DFT (r2SCAN) run on HfRh3Ge2 (P63/mmc) finished: density = 11.56 g/cm³, energy above competing phases = 9 meV/atom, cohesive energy = 5.86 eV/atom, states at Fermi level = 0.26 per eV per atom
rev-vdW-DF2 run on hafnium trisulfide (P21/m, monoclinic) finished: formation energy = -1.29 eV/atom
r2SCAN+U run on BaMnP2O7 (P21/c, monoclinic) finished: largest atomic moment = 4.18 μB, magnetisation = 0.00 T, lead of parallel spins over the best other order = -1 meV per magnetic atom
optB86b-vdW run on 1T-zirconium ditelluride finished: density = 6.45 g/cm³, energy above competing phases = -51 meV/atom, states at Fermi level = 0.33 per eV per atom [experimental value: density = 6.38 g/cm³]
DFT (r2SCAN) run on Mn4Al11 (P-1), (02-1) surface finished: work function = 4.20 eV
hybrid DFT (HSE06) run on calcium bismuth oxide (CaBi2O6) (P-31m, trigonal) finished: calculated least direct gap = 3.08 eV, calculated band gap with spin-orbit coupling = 2.86 eV, density = 6.96 g/cm³, energy above competing phases = 36 meV/atom
r2SCAN+rVV10 run on diamond-cubic Ge (Fd-3m) finished: density = 5.35 g/cm³, energy above competing phases = -2 meV/atom, cohesive energy = 4.06 eV/atom [experimental value: density = 5.32 g/cm³ (diamond, 298 K), cohesive energy = 3.9 eV per atom (diamond)]
r2SCAN+DMFT at 1200 K with no U on the anions, paramagnetic, at long wavelengths run on CrVO4-type vanadium(III) phosphate, double counting: following, bands: r2scan, kelvin: 1200, wavelength: 633 finished: long-wave refractive index by DMFT = 1.89
DFT (r2SCAN) run on ErPdIn intermetallic (P-62m, hexagonal), (11-21) surface finished: surface energy = 1.17 J/m2
r2SCAN with independent particles and HSE06's gap, at 589 nm run on Tl2Ti4O9 (C2/m), gap: HSE06, wavelength: 589, thickness: 500 finished: refractive index at 589 nm, if that lies below the direct gap = 2.33, birefringence at 589 nm, if that lies below the direct gap = 0.109
r2SCAN+DMFT at 600 K with no U on the anions run on titanium nitride (Ti3N2) (R-3c, rhombohedral) finished: weight of the conductivity under 0.5 eV by DMFT, as a share of the bands' = 97 %, daylight transmittance of a 10 nm film by DMFT = 27.9 %, solar absorptance of a metal's flat surface by DMFT = 47 %, absorption coefficient at 633 nm by DMFT = 59.4 per μm, reflectance at 633 nm by DMFT = 52 %, paramagnet's gap in DMFT's optics = 0.0 eV
phonons alone in PBEsol, at 300 K, with spin-orbit coupling run on La4Te3 (Cmmm) finished: phonon-limited resistivity at 300 K, with spin-orbit coupling = 66.28 μΩ cm, mean free path of electrons at 300 K, with spin-orbit coupling = 5.2 nm
PBEsol, harmonic run on La3ZnSn2 intermetallic (Cmcm, orthorhombic), element: Zn finished: root-mean-square displacement of Zn along one axis at 298 K by PBEsol = 0.124 Å
DFT (r2SCAN) run on CaAl2As2O7 (R32, rhombohedral), (0001) surface (remark: may be polar) finished: surface energy = 2.07 J/m2
Meep, on r2SCAN run on barium yttrium arsenide (Ba2YAs3) (C2/m, monoclinic) finished: wire-grid extinction ratio at 193 nm = 24.1 dB, wire-grid transmittance at 193 nm = 29 %
Boltzmann equation in r2SCAN run on MgCo2O4 (Fd-3m) finished: ratio of the best direction's lattice thermal conductivity to the worst's at 300 K by the Boltzmann equation in r2SCAN = 1.00, lattice thermal conductivity in its worst direction at 300 K by the Boltzmann equation in r2SCAN = 64.22 W/(m K), mean width of the phonons, as a share of their frequency, in r2SCAN at 300 K = 0.4 %, mean lattice thermal conductivity at 300 K by the Boltzmann equation in r2SCAN = 64.22 W/(m K)
DFT (r2SCAN) run on Ta4NiAl (P4/mcc), (111) surface, no spin finished: surface energy = 2.79 J/m2
DFT (r2SCAN) run on Co2RuGa intermetallic (Fm-3m, cubic), (331) surface finished: surface energy = 2.25 J/m2
DFT (r2SCAN) run on L12 TiRh3, (111) surface finished: surface energy = 2.34 J/m2
DFT (r2SCAN) run on potassium iron oxide (K3FeO3) (C2/m, monoclinic) finished: largest atomic moment = 3.51 μB, magnetisation = 0.00 T, lead of parallel spins over the best other order = -93 meV per magnetic atom
Meep, on r2SCAN run on palladium silicide (Pd5Si) (C2/m, monoclinic) finished: wire-grid extinction ratio at 365 nm = 22.2 dB, wire-grid transmittance at 365 nm = 65 %
r2SCAN+rVV10 run on Ca4LaTe5 (I4/m) finished: density = 4.83 g/cm³, energy above competing phases = 33 meV/atom, cohesive energy = 4.44 eV/atom, states at Fermi level = 0.30 per eV per atom
r2SCAN+rVV10 run on zinc palladium fluoride (ZnPdF6) (R-3, rhombohedral) finished: calculated band gap = 2.20 eV
DFT (r2SCAN) run on potassium magnesium arsenide (KMgAs) (P4/nmm, tetragonal) finished: lattice thermal conductivity along a at 300 K by the Boltzmann equation in r2SCAN = 5.76 W/(m K), lattice thermal conductivity along b at 300 K by the Boltzmann equation in r2SCAN = 5.76 W/(m K), lattice thermal conductivity along c at 300 K by the Boltzmann equation in r2SCAN = 1.88 W/(m K), free path beyond which half of the heat is carried at 300 K by the Boltzmann equation in r2SCAN = 22.2 nm, mean lattice thermal conductivity with one isotope of each element at 300 K by the Boltzmann equation in r2SCAN = 4.54 W/(m K), share of the heat-carrying phonons' scattering that is by four-phonon collisions at 300 K by the Boltzmann equation in r2SCAN = 12.2 %